Within r2SCAN+rVV10, Ag1 Mn3 Rb1 Se4 (Cmm2) is found to have a largest atom-resolved magnetic moment of 4.05 μB, a saturation magnetization of 0.00 T and an energy of the lowest non-ferromagnetic order relative to the ferromagnetic state of -344 meV per magnetic atom.